Calculated properties

Sc at the Σ5 (210)[001] symmetric tilt grain boundary in fcc Ir, substituting on the most compressed Ir site, one solute atom per 0.83 nm² / r²SCAN (remark: this method missed its lab check) / segregation energy from substitutional solution in bulk iridium (negative when the solute is bound) 0.06 eV
H-covered Si0.75Ge0.25(001)-2×1, strained to the lattice of Si (−1.0%), reaction GeH4(g) + H* → GeH3* + H2(g) (exchange with a surface group; the molecule's Ge atom gives one of its own H atoms to the leaving group, and takes the surface's) at a surface Si atom, 2.36 nm² cell / transition-state theory on HSE06-D3(BJ)//r2SCAN+rVV10 (remark: not checked against measurements; a higher saddle may lie on the way; one random arrangement of the alloy; other bonds change too) / log10 of the number of barrier crossings per second per free site from the gas at 1 Torr, 400 °C -9.4 / log10 of the number of barrier crossings per second per free site from the gas at 1 Torr, 600 °C -6.1 / log10 of the number of barrier crossings per second per free site from the gas at 1 Torr, 800 °C -4.0 / log10 of the number of barrier crossings per second per free site from the gas at 1 Torr, 1000 °C -2.5 / base-10 logarithm of the rate constant (s⁻¹) at 400 °C, with the adsorbed state as the initial state -2.2 / base-10 logarithm of the rate constant (s⁻¹) at 600 °C, with the adsorbed state as the initial state 1.4
(101) surface of α-cristobalite SiO2 with a single-silanol density of 4.9 nm⁻², Mo atom (in Cl3HMo; bonded to H and 3 Cl, and to O of the surface) of the adsorbed product of the step O-MoCl4* + AlHMe2 → O-MoHCl3* + AlMe2Cl (earlier: MoCl5 binds at O-H and loses Cl as HCl), coverage = 0.61/nm2 / HSE06 ΔSCF on r2SCAN+rVV10 geometries (remark: its lab check passed, but had no case like this; its calibration, in a metal, may not carry over; the product may have lower forms; less sure, as electrons probably drifted into a level that the hole pulls down; about the mean of a spin-split line; functionals disagree widely; less sure for a transition metal in a compound) / binding energy Eb of the molybdenum 3d5/2 level with respect to the vacuum level of the surface without adsorbates (calibrated to one measured line) 238.61 eV
reaction Ni(CH2CHCH2)Cp(g) + 2/3 Si3H8(g) → NiSi2(s) + CpH(g) + CH3CHCH2(g) + 5/3 H2(g) / optB88-vdW//rev-vdW-DF2 (remark: this method missed its lab check, putting depositions too far uphill) / ΔEel for the reaction -2.27 eV / ΔrG at 200 °C, pi = 1 bar for every gas -3.28 eV / ΔrG at 300 °C, pi = 1 bar for every gas -3.50 eV / ΔrG at 400 °C, pi = 1 bar for every gas -3.71 eV
the aqueous cleavage of the Si-N bond of SiF-NH at a corner of the cage Si4(NH)6, whose other corners bear H (a cluster model of silicon nitride) by water (helped by H3PO4), 3 further explicit waters, etchant at 1 mol/L, associative path / ωB97M-V/C-PCM//B3LYP-D4 (remark: this method missed its lab check) / complexation free energy at 25 °C (reactant complex minus separated reactants) 21.8 kJ mol⁻¹ / first transition-state free energy referenced to the reactants at infinite separation (silicon–oxygen bond formation, 25 °C) 33.7 kJ mol⁻¹ / Gibbs energy change from the separated reactants to the first intermediate (adduct) at 25 °C 18.5 kJ mol⁻¹ / G(INT2, adduct) − G(separated reactants) at 25 °C 5.0 kJ mol⁻¹ / Gibbs energy of the third reaction intermediate (adduct) minus the summed Gibbs energies of the individual reactants at 25 °C -31.4 kJ mol⁻¹ / G_rel of the 4th TS (Si–N bond-breaking step, 25 °C, separated reactants as reference) -28.5 kJ mol⁻¹
ZrHg3 [Pm-3m], r2SCAN structure / GGA-PBEsol (remark: the lattice has imaginary phonons at 295 K in one or more functionals) / ballistic-limit conductance per cross-sectional area, current crossing the (001) plane 0.622 ×10¹⁵ S/m² / ballistic-limit conductance per cross-sectional area, current crossing the (110) plane 0.664 ×10¹⁵ S/m² / ballistic-limit conductance per cross-sectional area, current crossing the (111) plane 0.675 ×10¹⁵ S/m²
ZnO with 25% cation-site Ca doping in the layered-hexagonal (h-BN-type) phase, layers held planar, stress-free, Zn36Ca12O48 SQS supercell, one configuration / r2SCAN+rVV10 / average Bader charge per Zn atom 1.29 e / average Bader charge per Ca atom 1.52 e / average Bader charge per O atom -1.34 e
gaseous LaOF, name: fluorooxolanthanum / PBE0-D3(BJ)//ωB97X-D3(BJ) (remark: not checked against measurements) / vertical IP 8.81 eV / adiabatic ionization energy 8.45 eV / VEA 0.87 eV
SiMe2Cl2 adsorbed on bare NiSi(010), in the setting Pnma, whose b is the shortest axis, non-dissociative adsorption, θ = 0.89 nm⁻² / rev-vdW-DF2 (remark: may include a relaxation of the slab itself; the thin slab distorts; the surface is metastable, as it has a lower form; at best metastable, as a reacted form is lower in r2SCAN+rVV10) / shortest Cl(adsorbate)-Ni(surface) bond length 2.55 Å
Pd3Tl2S2 [R-3m, rhombohedral], relaxed using the r2SCAN functional / PBEsol + Boltzmann transport with a constant relaxation time (remark: the same calculation in r2SCAN missed its lab check on Hall coefficients for a constant mean free path; a component's sign depends on the scattering that is assumed) / normal Hall coefficient at 295 K (low field along a, negative for n-type conduction) -1.95 ×10⁻¹⁰ m³/C / ordinary Hall coefficient R0 in the low-field limit (T = 295 K, H ∥ c, negative for electrons) 4.78 ×10⁻¹⁰ m³/C / direction-averaged ordinary low-field Hall coefficient RH at 295 K (negative for electrons) 0.292 ×10⁻¹⁰ m³/C
A-type lanthanum sesquioxide, H_i–O_i center, charge 0, spin 1/2, about Cs symmetry, nucleus: La with 7 O at 2.32 to 2.68 Å, 2.32 Å from the atom with the most spin / PBEsol on HSE06 geometries (remark: this charge is never the stable one; the isotropic part lacks core polarization) / ¹³⁹La isotropic hyperfine coupling constant 152 MHz / anisotropic ¹³⁹La hyperfine coupling constant b (A∥ = a + 2b) 22.5 MHz
gas-phase dissociative electron attachment e⁻ + GeMe2Br → GeMe2 + Br⁻ / CCSD(T)//ωB97X-D3(BJ) (remark: not checked against measurements; a structure keeps a stray imaginary mode) / reaction threshold energy from thermochemistry at 0 K -0.76 eV
clean TiN(100) surface, dicarbonyl(methylcyclopentadienyl)(nitrosyl)molybdenum adsorbed on a full inhibitor layer of acetic acid (bound by AcOH → C2H3O2* + ½ H2; 5.6 per nm²), less one molecule per cell,, in-plane cell area 1.78 nm² / r2SCAN+rVV10 (remark: not checked against measurements; its electronic state is in doubt) / non-dissociative adsorption energy (negative if bound) -1.29 eV
rock salt Al0.67Sc0.33N with Mg on 8.33% of the cation sites and Ti on 8.33% of the cation sites, stress-free, one quasi-random Al24Sc16Ti4Mg4N48 cell / HSE06 on r2SCAN+rVV10 geometries (remark: this method missed its lab check) / calculated bandgap (counting any defect levels) 1.65 eV
intermediate in the aqueous cleavage of the As-O bond of As(OH)2-OAs(OH)2 (a cluster model of the native oxide of a III-V compound of As) by F⁻, 3 further explicit waters, etchant at 1 mol/L, associative path; at this point: adduct / B3LYP-D4/C-PCM / d(As–O) for the bond to the leaving group 1.902 Å / As-F bond length (entering group) 2.313 Å / new bond–leaving group bond angle 172 degrees
Si dangling bond (backed by two O and one Si) with As in place of the Si near the interface of SiO2 on Si(110), within non-crystalline SiO2, 1.4 Å from interface no. 1 / HSE (remark: one site in one model; shallow levels aren't counted) / single stable charge state over the full range of EF in the Si gap 0.00 e